Calculations on the reaction MoCp(CO)2(NO)(g) + 3 O2(g) → Mo(s) + 3 CO2(g) + HCN(g) + 3 CO(g) + 2 H2(g) with ωB97M(2) with measured sublimation enthalpies (remark: the same calculation in ωB97M-V missed its lab check) yield a reaction enthalpy at 298 K of -11.46 eV.
Calculations on initially bare (110)-oriented rutile TiO₂ after a surface uptake of 5.2 × 10¹⁴ HCl/cm² (lateral cell area of 1.15 nm²) with rev-vdW-DF2//r2SCAN+rVV10 (remark: a rebuilt layer, which a real surface needn't reach; sensitive to the slab's thickness) yield a shift of the vacuum level from the unmodified surface (against the potential deep in the slab) of 0.39 eV.
With HSE06-D3(BJ)//r2SCAN+rVV10, we obtain for the reaction O-H* + Hf(MeCp)2Me(OMe) → O-Hf(MeCp)2Me* + MeOH (Hf(MeCp)2Me(OMe) = methoxo(methyl)bis(methylcyclopentadienyl)hafnium) on amorphous MoO₃ with an OH density of 4.1 nm⁻², as a model of native Mo oxide (lateral cell area: 1.46 nm²) (remark: not checked against measurements; one patch of a glass that a learned potential made) a reaction energy (from the separated reactants to the separated products) of -1.36 eV.
Calculations on gaseous Al(CF3) (name: (trifluoromethyl)aluminium) with ωB97M-V without VV10//ωB97X-D3(BJ) yield a dipole moment of 2.85 D.
Calculations on the reaction Ru(CH3C(CH)CHC(CH2)CH3)(EtCp)* → Ru(EtCp)* + CH3C(CH)CHC(CH2)CH3* on Ru(10-15) with RPBE//rev-vdW-DF2 (remark: this method puts whole depositions too far uphill) yield a reaction energy (each species adsorbed separately) of -0.36 eV.
With PBEsol (partly with r2SCAN force constants) + T-matrix and Boltzmann transport, we obtain for Pd on Ge's site in diamond-cubic Ge [Fd-3m] (neutral, 1e20 defects/cm³) (remark: the same calculation in r2SCAN missed its lab check; the change in the bonds probably reaches beyond the atoms calculated; rough, as its electronic state depends on the k-points; the host's gap nearly or wholly closes in this functional; rough, as an atom is too loosely held to be harmonic; the force constants are rough) a mean phonon-defect scattering rate (0.5 THz) of 120 ns⁻¹, a mean phonon-defect scattering rate (1 THz) of 51 ns⁻¹, a mean phonon-defect scattering rate (1.5 THz) of 30 ns⁻¹, a mean phonon-defect scattering rate (2 THz) of 71 ns⁻¹, a mean phonon-defect scattering rate (3 THz) of 77 ns⁻¹ and a mean phonon-defect scattering rate (4 THz) of 18 ns⁻¹.
With r2SCAN+rVV10, we obtain for O-deficient orthorhombic Pca2_1 Hf₀.₅Zr₀.₅O₂ with uncompensated vacancies on 1.56% of the O sites (zero stress, single Hf₁₆Zr₁₆O₆₃ SQS, single domain, axis 1 ∥ long axis, axis 3 ∥ P (fluorite reference)) (remark: not checked against measurements) an elastic constant C11 of 392 GPa, an elastic constant C22 of 396 GPa, an elastic constant C33 of 373 GPa, an elastic constant C23 of 126 GPa, an elastic constant C13 of 115 GPa and an elastic constant C12 of 154 GPa.
With ωB97M-V//ωB97X-D3(BJ), we obtain for the gas-phase dissociation RhCl2Br⁺ → RhCl2 + Br⁺ (remark: not checked against measurements; a ground state's spin is unsure) a dissociation energy at 0 K of 3.12 eV.
Calculations on tetragonal P42/nmc HfO₂ with Gd substituting 12.5% of the cation sites and charge-compensating vacancies on 3.12% of the O sites (epitaxially strained to the (001) plane of the polar phase at +2% biaxial strain, in its own lowest-energy orientation, single Hf₂₈Gd₄O₆₂ SQS) with HSE06 on r2SCAN+rVV10 geometries (remark: not checked against measurements; the tetragonal cell is distorted, and is tetragonal only on average; 4f levels left out) yield a computed band gap (counting any defect levels) of 5.84 eV.
With hybrid DFT (HSE06), we obtain for Mo substituting for As in monoclinic diarsenic triselenide [C2/m] (4i lattice site, nearest-neighbour shell of 6 Se atoms, mean separation 2.68 Å) (remark: this method missed its lab check on levels) a zero phonon line (electron capture at charge +1) of 0.74 eV, a relaxation energy (electron capture at charge +1) of 0.15 eV, a mean phonon energy (electron capture at charge +1) of 21 meV, a lower bound on the Huang Rhys factor (electron capture at charge +1) of 7.1, a classical barrier to nonradiative capture (electron capture at charge +1) of 0.58 eV and an emission peak if radiative (electron capture at charge +1) of 0.59 eV.
Calculations on the (1̄11) TB in β-Ga₂O₃ with DFT (PBEsol) (remark: not checked against measurements; the cut leaves faces that lie above the crystal's plain ones) yield a work of separation of 1.84 J/m².
With r2SCAN+rVV10//rev-vdW-DF2, we obtain for CHCC adsorbed on the Al/Co termination of CoAl(110) (remark: the same calculation in rev-vdW-DF2 missed its lab check; the slab's lower magnetic state isn't used) a formation energy (against CH4(g) and H2(g)) of 4.70 eV.
With LAK with a full core hole on r2SCAN geometries, we obtain for an O atom (of a hydroxyl; neighbours In at 2.11 Å (which has 5 O), Zn at 2.17 Å (4 O), Zn at 2.19 Å (4 O); H at 0.973 Å; 0.97 Å from the defect) at interstitial H (charge +1; as a hydroxyl; nearest metals In at 2.6 Å, Zn at 2.7 Å, Zn at 2.7 Å, Zn at 2.7 Å and Ga at 3.3 Å) in low-density a-InGaZnO₄ (ρ = 5.24 g/cm³) (remark: such values missed their lab check; a learned potential made the glass) a shift of the onset of the O K-edge absorption (relative to the same atom without the defect) of 2.45 eV and a shift of the centroid of the O K-edge absorption (relative to the same atom without the defect) of 0.92 eV.
Calculations on the breakup of the free CoCl⁺ molecular ion into atomic cobalt and Cl⁺ with ωB97M-V//ωB97X-D3(BJ) (remark: not checked against measurements; the double hybrid and the other functionals disagree) yield a dissociation energy at 0 K of 8.40 eV.
With hybrid DFT (HSE06), we obtain for hexagonal HfNiGa [P6̄2m] (r²SCAN geometry) a product ρλ of resistivity and mean free path (constant mean free path, along a) of 373 ×10⁻¹⁶ Ω m², a product ρλ of resistivity and mean free path (constant mean free path, along c) of 8.86 ×10⁻¹⁶ Ω m² and a product ρλ of resistivity and mean free path (constant mean free path, from the conductivity's mean over directions) of 25.4 ×10⁻¹⁶ Ω m².
Calculations on wurtzite-structure ZnO containing 16.7 at.% lithium and 16.7 at.% scandium relative to total cations (unstressed single-domain crystal, disorder represented by a single Zn₃₂Li₈Sc₈O₄₈ quasirandom cell) with DFT (PBEsol) (remark: not checked against measurements) yield a piezoelectric constant e33 of 2.34 C/m², a piezoelectric constant e31 of -0.53 C/m², a piezoelectric constant e15 of -0.39 C/m² and a piezoelectric constant e31,f of a clamped film of -2.32 C/m².
With ωB97M-V//ωB97X-D3(BJ), we obtain for the gas-phase dissociation SbF2Cl⁻ → SbF2⁻ + Cl (remark: not checked against measurements) a dissociation energy at 0 K of 3.63 eV.
Calculations on the etch step (*O)3SiH + HCl(g) → (*O)2SiHCl + *OH (HCl breaking the Si-O back bond) on α-cristobalite SiO2(101) with 4.9 Si-H per nm² (periodic slab with a lateral area of 1.63 nm²) with HSE06-D3(BJ)//r2SCAN+rVV10 with a CCSD(T) cluster correction (remark: r2SCAN+rVV10 missed its lab check on barriers) yield an activation barrier (from the adsorbed state) of 1.50 eV, a transition-state energy (relative to the separated reactants) of 1.25 eV, a reverse barrier of 0.47 eV and an overall barrier (largest rise from any state to a later one) of 1.50 eV.
With r2SCAN+rVV10, we obtain for Si(nPr)Cl3 adsorbed on Si(100)-(2×1), with one H on each dimer atom (undissociated, 0.85 molecules/nm²) a net Bader charge on the adsorbate of -0.01 e and a vacuum level shift on adsorption of 0.17 eV.
Calculations on a H interstitial in trigonal tantalum heminitride [P3̄1m] (P_H₂ = 1 bar, solid solution only, compounds not considered) with RPBE on rescaled r2SCAN geometries (remark: not checked against measurements) yield a log10 of the solubility in H atoms per host atom (100 °C) of -9.3, a log10 of the solubility in H atoms per host atom (400 °C) of -6.8 and a log10 of the solubility in H atoms per host atom (800 °C) of -5.6.
Calculations on orthorhombic CaPtSn [Pnma] (r²SCAN geometry, b < a < c setting) with DFT (PBEsol) yield a mean Fermi velocity of 5.86 ×10⁵ m/s.
Calculations on a free-standing (010) film of 6 cation layers cut from monoclinic (P21/c) Hf0.5Zr0.5O2 (Hf and Zr in alternate planes, at +3% biaxial strain, bare) with one-shot HSE06 on r2SCAN+rVV10 orbitals and geometries (remark: not checked against measurements; the k-mesh can miss a band edge) yield an electron affinity (from the bulk band edge, face with the higher vacuum level) of 3.40 eV and an electron affinity (from the bulk band edge, face with the lower vacuum level) of 3.32 eV.
Calculations on a H interstitial paired with Nb substituting for Hf in m-hafnium(IV) oxide (charge 0, C1 symmetry, local vibrational mode: the highest of 3, mainly a stretch of Nb-H) with DFT (r2SCAN) yield an isotope shift of the harmonic wavenumber (D in place of the defect's H) of -559.0 cm-1 and a harmonic H/D wavenumber ratio (D in place of the defect's H) of 1.404.
Calculations on single-layer HfSe₂ stacked on polar single-layer CuInP₂Se₆ (√3×√3/1×1 supercell, twist angle 30°, polar layer strained to match, its polarization pointing toward HfSe₂, which is on its Cu side) with optB86b-vdW (remark: not checked against measurements) yield a conduction band offset (HfSe2's edge minus the polar layer's) of -0.466 eV and a conduction band edge of HfSe2 relative to the vacuum below the polar layer of -5.355 eV.